Computed values

RhIn2 intermetallic (space group P4/mmm, no. 123) by HSE12 -> average DOS within approximately ±0.4 eV of the Fermi level 0.361 states/eV per atom
Hf6CN5 (space group P2/m, no. 10), C_N⁰ defect (site 3 of 3), calculated in a cell of 24 atoms by OFR2 -> average DOS within approximately ±0.4 eV of the Fermi level 0.229 states/eV per atom
Y3PtPd2Sn3 (space group P31m), neutral Pd-on-Y antisite, 27-atom cell by HSEsol -> average DOS within approximately ±0.4 eV of the Fermi level 0.389 states/eV per atom
MgAu2Al intermetallic (space group I4/mmm, no. 139) by LAK -> average DOS within approximately ±0.4 eV of the Fermi level 0.248 states/eV per atom
copper (space group Fm-3m, no. 225), Co_Cu defect, Co doping level: 6.25% by r2SCAN (remark: doubtful: the k-mesh, or the interpolation on it, may be too coarse) -> average DOS within approximately ±0.4 eV of the Fermi level 0.318 states/eV per atom
omega-phase titanium, Ni_Ti defect (14-fold site), 1 out of 36 by r2SCAN -> average DOS within approximately ±0.4 eV of the Fermi level 1.057 states/eV per atom
ordered MoReS2.5Te1.5 (space group Pm, no. 6) by rVV10 -> average DOS within approximately ±0.4 eV of the Fermi level 0.447 states/eV per atom
Fe5Co7 intermetallic (space group P3m1, no. 156) by TASK -> average DOS within approximately ±0.4 eV of the Fermi level 0.935 states/eV per atom, spin polarisation in the vicinity of the Fermi level -76.08 %